Computed values

GdTa3O9 [Pnma]; r2SCAN meta-GGA; modulus of the Gd atomic spin moment with SO coupling 6.87 Bohr magnetons
rhombohedral Rb2Pa(BO3)2 [R-3m]; r2SCAN meta-GGA; modulus of the Pa atomic spin moment with SO coupling 0.74 Bohr magnetons
Na3LiNp2S6 [C2/m]; r2SCAN meta-GGA; modulus of the Np atomic spin moment with SO coupling 2.77 Bohr magnetons
tetragonal VAu3 [P4/mmm]; r2SCAN meta-GGA; modulus of the V atomic spin moment with SO coupling 1.99 Bohr magnetons
Sr2Bi2CuO6 (Bi2201) [Cccm]; r²SCAN+rVV10; modulus of the Cu atomic spin moment with SO coupling 0.28 Bohr magnetons
V2O2IBr [Pmm2]; r²SCAN+U+rVV10; modulus of the V atomic spin moment with SO coupling 1.53 Bohr magnetons
rhombohedral Ag6HfF12 [R-3]; r2SCAN meta-GGA; modulus of the Ag atomic spin moment with SO coupling 0.21 Bohr magnetons; total spin moment M_spin with spin–orbit coupling (SOC) 1.94 μB per formula unit
orthorhombic NiTeO4 [Imma]; r²SCAN+U+rVV10; modulus of the Ni atomic spin moment with SO coupling 1.68 Bohr magnetons